DFT results

formula & space group & case & theory & remark & electron effective mass [electron masses] & measured \\
\hline
ordered W$_{0.5}$Mo$_{0.5}$Te$_2$ & P-6m2 & - & DFT-LDA & - & 0.46 & - \\
YSc2AlN4 & Cm & - & DFT (PBEsol) & doubtful: the gap is so narrow that the bands may be inverted & 0.26 & - \\
Zn$_2$SnGeO$_6$ & R3 & - & DFT (PBEsol) & - & 0.18 & - \\
InAlO$_3$ & R3c & - & DFT (PBE) & - & 0.29 & - \\
BeZnS$_2$ & R3m & (0001)-plane biaxial strain: +3% & PBE+U & - & 0.23 & - \\
Tl$_6$SiGeF$_{14}$ & Cmmm & at a pressure of 6 GPa & revPBE & - & 0.47 & - \\
In2Al4P3As3 & Cm & - & DFT (PBEsol) & doubtful & 0.33 & - \\
R-phase BiFeO$_3$ & - & - & PBEsol+U & - & 3.28 & - \\
vacancy-ordered double perovskite Rb2SnBr6 & Fm-3m & -0.75% biaxial strain in the (001) plane & GLLB-SC & - & 0.40 & - \\
Sr$_2$HfZrO$_6$ & Pmm2 & - & DFT (PBE) & - & 0.59 & - \\
Al$_5$PAs$_2$Sb$_2$ & Imm2 & - & DFT (PBE) & - & 0.35 & - \\
Ti$_2$N$_2$O & Cmc2$_1$ & - & r2SCAN meta-GGA & - & 0.91 & - \\
ordered Ti$_{0.4}$Zr$_{0.6}$O$_2$ & R-3m & at a pressure of 2 GPa & PW91 & - & 1.32 & - \\
Sc$_2$FeBiO$_6$ & R3 & - & DFT (PBE) & doubtful & 4.12 & - \\
NaAsF$_6$ & Fm-3m & - & DFT-LDA & - & 0.84 & - \\
Ca$_2$MgZn$_3$O$_6$ & R3 & (0001)-plane biaxial strain: -3% & PBE+D3(BJ) & - & 0.27 & - \\
Mg$_2$CdHgTe$_4$ & Cm & (001)-plane biaxial strain: +0.75% & DFT (PBEsol) & - & 0.10 & - \\
ordered Cd$_{0.25}$Zn$_{0.75}$Te & Cm & - & DFT (PBEsol) & - & 0.08 & - \\
Ba$_2$CoSe$_2$O$_6$Cl$_2$ & Pnnm & - & DFT (PBEsol) & doubtful & 5.49 & - \\
YTlBr4 & Cmmm & - & DFT-LDA & - & 0.73 & - \\
GaSe & - & sheet & PBE+D3(BJ) & - & 0.16 & - \\
RbCaBr$_2$I & Pmma & - & DFT (PBE) & - & 0.35 & - \\
alpha-B & - & - & r2SCAN meta-GGA & - & 0.64 & B (β-rhombohedral, R-3m): electron mass = 4.5 m_e \\
tetragonal CaTiO$_3$ perovskite & - & -3% [110] uniaxial strain, lateral dimensions fixed & DFT (PBEsol) & doubtful & 0.73 & - \\